1. gaseous Mo(CO)4(N2)⁺, doublet, cation of: tetracarbonyl(dinitrogen)molybdenum: ωB97X-D3(BJ) zero-point energy 1.103 eV
2. gaseous Ga(MeCp)Me⁻, singlet, rearranged, anion of: methyl(methylcyclopentadienyl)gallium: ωB97X-D3(BJ) zero-point energy 3.903 eV
3. gaseous OMCTS⁺, doublet, cation of: octamethylcyclotetrasiloxane: ωB97X-D3(BJ) zero-point energy 8.664 eV
4. gaseous PbCl⁻, triplet, anion of: lead monochloride: ωB97X-D3(BJ) zero-point energy 0.015 eV, vibrational constant ω_e 235 cm⁻¹
5. gaseous PtI⁺, triplet, cation of: platinum monoiodide: ωB97X-D3(BJ) (remark: the ion may have a lower form) zero-point energy 0.014 eV, vibrational constant ω_e 232 cm⁻¹
6. gaseous As(vinyl)2⁻, singlet, anion of: divinylarsenic: ωB97X-D3(BJ) zero-point energy 2.251 eV
7. gaseous ZrS⁺, doublet, cation of: zirconium monosulfide: ωB97X-D3(BJ) zero-point energy 0.038 eV, vibrational constant ω_e 617 cm⁻¹
8. gaseous Mo(cod), name: (1,5-cyclooctadiene)molybdenum: ωB97X-D3(BJ) zero-point energy 4.924 eV
9. gaseous Co(CO)(NO)(PF3), name: carbonyl(nitrosyl)(trifluorophosphine)cobalt: ωB97X-D3(BJ) zero-point energy 0.704 eV
10. gaseous SiMe2(iBu)⁻, singlet, anion of: isobutyldimethylsilicon: ωB97X-D3(BJ) zero-point energy 5.279 eV
11. gaseous GeF3I⁺, doublet, cation of: trifluoroiodogermane: ωB97X-D3(BJ) zero-point energy 0.217 eV, ω_min (harmonic) 70 cm⁻¹, highest harmonic vibrational frequency 841 cm⁻¹
12. gaseous SiMe2(NEtMe), name: (ethylmethylamido)dimethylsilicon: ωB97X-D3(BJ) zero-point energy 5.054 eV